First-principles data

[r2SCAN+rVV10] O dangling bond (backed by two Hf) near the interface of amorphous HfO2 on monolayer WS2, 1.1 Å into the amorphous HfO2 from interface 2, total charge 0, reaction: O-H + H′2 → O-H′ + HH′ (remark: one path at one site in one model; only H's modes are counted; not checked against measurements): zero-point correction to the forward barrier (with hydrogen) = -0.112 eV, zero-point correction to the forward barrier (with deuterium) = -0.079 eV, zero-point correction to the reverse barrier (with hydrogen) = -0.111 eV, zero-point correction to the reverse barrier (with deuterium) = -0.079 eV, zero-point correction to the reaction energy (with hydrogen) = 0.000 eV, zero-point correction to the reaction energy (with deuterium) = 0.000 eV
[r2SCAN meta-GGA] Si dangling bond (three O back bonds) near the interface of SiO2 with the polar faces of 4H-SiC, 4.6 Å into the amorphous SiO2 from interface 1, the Si face, (0001), of 4H-SiC against SiO2, total charge 0, reaction: Si-Cl + H2O → Si-OH + HCl (remark: one path at one site in one model; an end point may not be fully relaxed; a higher saddle may be missing; the path dips below its end; the products have a lower arrangement; only H's modes are counted, with one too many at the saddle; not checked against measurements): zero-point correction to the forward barrier (with hydrogen) = 0.009 eV, zero-point correction to the forward barrier (with deuterium) = 0.006 eV, zero-point correction to the reverse barrier (with hydrogen) = 0.116 eV, zero-point correction to the reverse barrier (with deuterium) = 0.082 eV, zero-point correction to the reaction energy (with hydrogen) = -0.107 eV, zero-point correction to the reaction energy (with deuterium) = -0.076 eV